Computed values

With r2SCAN-D4//ωB97X-D3(BJ), we obtain for the gas-phase dissociation Pd(allyl)(NH2) → Pd(NH2) + allyl (remark: not checked against measurements) a bond dissociation energy at 0 K of 2.85 eV. Calculations on the W(NH₂)₂ + NH₂ dissociation channel of the isolated W(NH₂)₃ molecule with r2SCAN-D4//ωB97X-D3(BJ) (remark: not checked against measurements; a ground state's spin is unsure) yield a bond dissociation energy at 0 K of 4.03 eV. Calculations on the gas-phase dissociation AlH2(SMe) → AlH(SMe) + H with ωB97M-V//ωB97X-D3(BJ) (remark: not checked against measurements) yield a bond dissociation energy at 0 K of 3.63 eV. With PBE0-D3(BJ)//ωB97X-D3(BJ), we obtain for the gas-phase dissociation AlCl(NMe2) → AlCl + NMe2 (remark: not checked against measurements) a bond dissociation energy at 0 K of 1.92 eV. With B2GP-PLYP-D3(BJ)//ωB97X-D3(BJ), we obtain for the gas-phase dissociation AsH(tBu) → As(tBu) + H (remark: not checked against measurements) a bond dissociation energy at 0 K of 2.84 eV. Calculations on the gas-phase dissociation InH2Et → InH2 + C2H5 with B2GP-PLYP-D3(BJ)//ωB97X-D3(BJ) (remark: not checked against measurements) yield a bond dissociation energy at 0 K of 2.48 eV. With ωB97M-V//ωB97X-D3(BJ), we obtain for the V(OH)₃ + OH dissociation channel of the isolated V(OH)₄ molecule (remark: not checked against measurements) a bond dissociation energy at 0 K of 3.76 eV. With PBE0-D3(BJ)//ωB97X-D3(BJ), we obtain for the gas-phase dissociation ZnMe(hfac) → Zn(hfac) + CH3 (hfac: hexafluoroacetylacetonato) (remark: not checked against measurements) a bond dissociation energy at 0 K of 3.07 eV.